| Crystal | Symmetry | Case | Theory | Result |
|---|---|---|---|---|
| La4Si2O7Se3 | #141 | substitutional Zr impurity at the La site, Wyckoff position 16h (0, 0.01, 0.33) | r²SCAN with HSE06 band edges | E(+/0) - E_VBM 2.21 eV; E_CBM - E(+/0) 1.12 eV; E(0/-) - E_VBM 2.59 eV; E_CBM - E(0/-) 0.74 eV; E(-/2-) - E_VBM 3.09 eV; E_CBM - E(-/2-) 0.24 eV |
| t-zirconia | - | substitutional Mo impurity at the Zr site | DD-RSH-CAM | E(-/2-) - E_VBM 5.96 eV; E_CBM - E(-/2-) 0.70 eV |